DFT results

AlBNAs (space group R3m), -2.25% biaxial strain in (0001), no Poisson relaxation by CHGNet 0.3.0 (machine-learned potential) -> lowest optical phonon frequency at Γ (imaginary shown as negative) 115.2 cm^-1
Zn₂Sc₂S₅ (space group P3̄m1) by r²SCAN -> me* 0.42 m₀
In2GaAlN4 (space group P3m1), P3m1 order with 20% unlike pairs by GGA-PBEsol -> atomic volume 13 Å³/atom
Fe2C (space group Pnnm), +3% biaxial strain in the (100) plane by DFT-LDA -> magnetic moment per atom 1.1 Bohr magnetons per atom [measured: unstrained Fe2C (ε): saturation moment per atom 1.15 μB]